Calculated properties

Crystal & Symmetry & Case & Theory & E_f [eV per atom] & experiment \\
\hline
Bi2(SO4)3 & C2/c & - & r2SCAN+rVV10 & -1.52 & Bi2(SO4)3 (phase not stated): formation enthalpy = -2544.3 kJ/mol (298 K) \\
Ce3AsS3 & P213 & - & r2SCAN & -2.22 & - \\
Rb2NiAuO4 & Amm2 & - & r2SCAN & -1.09 & - \\
PbBi4Si5O18 & Pm & - & r2SCANh & -2.18 & - \\
Zr3CoGa3 & Cmcm & - & r2SCAN & -0.57 & - \\
NaSr2O & Cmme & - & r2SCAN & -1.44 & - \\
Fe6CoSi & R3m & - & r2SCAN+rVV10 & -0.17 & - \\
Sb2TeI & R-3m & - & r2SCAN+rVV10 & -0.17 & - \\
Tl2BaO2 & R-3m & - & r2SCAN & -1.51 & - \\
CaIrAl4Si2 & P4/mmm & - & r2SCAN & -0.60 & - \\
Ba2Au3Sn & Pmm2 & - & r2SCAN+rVV10 & -0.75 & - \\
K2BeSnTe4 & I-42m & - & r2SCAN+rVV10 & -0.72 & - \\
half-Heusler LiInGe & - & non-spin-polarized & r2SCAN+rVV10 & -0.32 & - \\
CrTi15N16 & Im-3m & - & PBEsol & -1.83 & - \\
antiperovskite Nd3PbN & - & - & r2SCAN & -1.04 & - \\
GdNi12B6 & R-3m & - & r2SCAN & -0.39 & - \\